Calculated properties

K₂Mg₅Sn₃ (I4/mmm, No. 139), Au incorporated on the Mg sublattice (Au_Mg) (14-fold site), 10% Au by vdW-DF2 → DOS near E_F (about ±0.4 eV) 0.426 states/eV per atom
TiTaN2 (P-3m1), neutral Ti-on-Ta antisite, 36-atom cell by LDA → DOS near E_F (about ±0.4 eV) 0.545 states/eV per atom
gamma-brass Ag₅Zn₈, Cd incorporated on the Zn sublattice (Cd_Zn) (12-fold site), 1 in 16 by LDA (remark: doubtful: the k-mesh, or the interpolation on it, may be too coarse) → DOS near E_F (about ±0.4 eV) 0.196 states/eV per atom
YB2C2 (P4/mbm) by LDA+SOC → DOS near E_F (about ±0.4 eV) 0.165 states/eV per atom
MoNiP (P6̄2m, No. 189), neutral antisite P on the Mo sublattice (P_Mo), 27-atom cell by PBEsol → DOS near E_F (about ±0.4 eV) 0.571 states/eV per atom
Si₅C₃Ge₂ (P3m1, No. 156), neutral C vacancy (V_C) (site 2 of 3), 30-atom cell by PBE → DOS near E_F (about ±0.4 eV) 0.208 states/eV per atom
NbZrO4 (P-4m2), neutral Zr interstitial, 24-atom cell by PBEsol (remark: doubtful) → DOS near E_F (about ±0.4 eV) 0.421 states/eV per atom
cubic Laves phase CaAl₂, Zn incorporated on the Al sublattice (Zn_Al), 1 in 16 by PBE → DOS near E_F (about ±0.4 eV) 0.526 states/eV per atom
face-centered cubic iridium, neutral lattice vacancy (V_Ir), 27-atom cell by r2SCAN → DOS near E_F (about ±0.4 eV) 0.976 states/eV per atom
pyrite-type platinum diantimonide, neutral Sb vacancy (V_Sb), 24-atom cell by r2SCAN → DOS near E_F (about ±0.4 eV) 0.249 states/eV per atom
Hf₃W₃C₂N₄ (P321, No. 150) by PBE → DOS near E_F (about ±0.4 eV) 0.322 states/eV per atom
BaFe₂Al₉ (P6/mmm, No. 191) by rSCAN → DOS near E_F (about ±0.4 eV) 0.573 states/eV per atom
TaWMoAs₂P (Cm, No. 8) by r2SCAN → DOS near E_F (about ±0.4 eV) 0.417 states/eV per atom
TiMo6 (P-1), neutral Mo vacancy (next to 8 Mo), 28-atom cell by r2SCAN → DOS near E_F (about ±0.4 eV) 0.728 states/eV per atom
Zr4CN3 (C2/m), S substituting for N (site 2 of 2), 8.33% S by LDA (remark: doubtful: the average over energy may be far from the value at the Fermi level itself, and can even change the other way) → DOS near E_F (about ±0.4 eV) 0.285 states/eV per atom
ZrSb (P213), (001) surface, 11.2 Å film by BLYP → DOS near E_F (about ±0.4 eV) 0.599 states/eV per atom
Mn₃Ir (P6₃/mmc, No. 194) by LDA (remark: doubtful: the run may have ended in a false, metastable or unconverged electronic or spin state) → DOS near E_F (about ±0.4 eV) 0.980 states/eV per atom
diamond cubic tin, neutral lattice vacancy (V_Sn), 32-atom cell by LDA → DOS near E_F (about ±0.4 eV) 0.335 states/eV per atom
Rh2Al9 (P21/c) by LDA → DOS near E_F (about ±0.4 eV) 0.244 states/eV per atom
Zr₂TiPdSi₄ (Pm, No. 6) by TPSS → DOS near E_F (about ±0.4 eV) 0.436 states/eV per atom
ordered Zr₀.₅Ti₀.₅GeSi (C2, No. 5) by PBEsol → DOS near E_F (about ±0.4 eV) 0.341 states/eV per atom
tetragonal tungsten disilicide, vanadium incorporated on the W sublattice, 1 in 9 by PBEsol → DOS near E_F (about ±0.4 eV) 0.177 states/eV per atom
Hf2MoSiC4 (P3m1), Ta substituting for Hf (site 1 of 2), 1 in 8 by PBE → DOS near E_F (about ±0.4 eV) 0.533 states/eV per atom
Li₂Mg₄GaAg (P4/mmm, No. 123) by revTPSS → DOS near E_F (about ±0.4 eV) 0.242 states/eV per atom, LiMg₂Ag–LiMg₂Ga mixing energy (Fm3̄m endmembers as reference) -19.39 meV/atom